DFT results

Compound & Space group & Functional & Calculated optical absorption onset relative to E$_g$ [eV] & Direct optical absorption onset E$_{onset}$ at 10 μm⁻¹ [eV] & α$_{dir}$(589 nm) [per μm] & Ideal PCE at 0.5 μm absorber thickness (direct transitions only) [%] \\
\hline
hexagonal Zn$_3$LaP$_3$ & #194 & r²SCAN shifted to the HSE06 gap & 1.23 & 2.12 & 9.4 & 5.7 \\